r2SCAN run on EuOF (No. 166) finished: mean Bader charge (Eu) = 2.14 e, mean Bader charge (O) = -1.32 e, mean Bader charge (F) = -0.82 e
r2SCAN run on GaZnTiHf (No. 119) finished: mean Bader charge (Hf) = 0.98 e, mean Bader charge (Ti) = 0.99 e, mean Bader charge (Zn) = -0.87 e, mean Bader charge (Ga) = -1.10 e
r2SCAN run on Ca6Ag5Si (Cmmm) finished: mean Bader charge (Ca) = 1.34 e, mean Bader charge (Ag) = -1.22 e, mean Bader charge (Si) = -1.93 e
r2SCAN run on CoNi3Se6 (No. 146) finished: mean Bader charge (Ni) = 0.52 e, mean Bader charge (Co) = 0.58 e, mean Bader charge (Se) = -0.35 e
r²SCAN+rVV10 run on Ca2GeI6 (No. 162) finished: mean Bader charge (Ca) = 1.51 e, mean Bader charge (Ge) = 0.77 e, mean Bader charge (I) = -0.63 e
r2SCAN run on Li3Mg2F7 (Cmc21) finished: mean Bader charge (Li) = 0.92 e, mean Bader charge (Mg) = 1.79 e, mean Bader charge (F) = -0.91 e
r2SCAN run on scheelite-type Mo2LaNaO8 (No. 82) finished: mean Bader charge (Na) = 0.91 e, mean Bader charge (La) = 2.30 e, mean Bader charge (Mo) = 2.75 e, mean Bader charge (O) = -1.09 e
r²SCAN+U run on NpIn2Br4Cl2 (No. 12) finished: mean Bader charge (In) = 0.79 e, mean Bader charge (Np) = 2.22 e, mean Bader charge (Br) = -0.62 e, mean Bader charge (Cl) = -0.67 e